Calculated properties

## amorphous HfO₂ with 6.7 OH groups/nm², F atom (in C5HF6O2; bonded to C; one of 6 alike) of reacted hexafluoroacetylacetone (enol) (split into C5HF6O2 (on Hf) and H (on O)), θ = 0.84 nm⁻²
r²SCAN ΔSCF on r²SCAN+rVV10 geometries results
remark: its lab check passed, but had no case like this; one small patch, and a learned potential made the glass; other products may be lower
F 1s binding energy (referenced to the vacuum level of the adsorbate-free surface, calibrated to one measured line): 692.73 eV

## hydroxylated α-Al2O3(0001), with 15.3 bridging OH per nm², F atom (bonded to 2 Al of the surface) of reacted SnF4 (split into F3HOSn (with OH from the slab, on O) and F (on Al)), coverage 0.73 per nm²
r²SCAN ΔSCF on r²SCAN+rVV10 geometries results
remark: its lab check passed, but had no case like this; other products may be lower
F 1s binding energy (referenced to the vacuum level of the adsorbate-free surface, calibrated to one measured line): 689.49 eV

## dried amorphous SiO2, with strained, exposed Si and 1.4 free OH per nm², F atom (in BF2; bonded to B; one of 2 alike) of reacted BF3 (split into BF2 (on O) and F (on Si)), coverage 0.69 per nm²
HSE06 ΔSCF on r²SCAN+rVV10 geometries results
remark: its lab check passed, but had no case like this; one small patch, and a learned potential made the glass; the surface is metastable, as it has a lower form; other products may be lower
F 1s binding energy (referenced to the vacuum level of the adsorbate-free surface, calibrated to one measured line): 693.41 eV